First-principles data

compound & space group & system & theory & result \\
\hline
LaOS & Cmce & 600 K & DFT (r2SCAN) & median mean free path of heat-carrying phonons 14 nm; median group velocity vg of the heat carriers 2.8 km s⁻¹; τ_median of heat-conducting phonons 5.0 ps \\
Rb2PbCl6 (rubidium hexachloroplumbate) & Fm-3m & - & r2SCAN+rVV10 and r2SCAN & electron Fröhlich coupling constant 3.03; electron polaron binding energy 53 meV; electron polaron mass 0.74 m0; Frohlich coupling strength for holes 6.92; averaged LO-phonon energy ELO 17 meV \\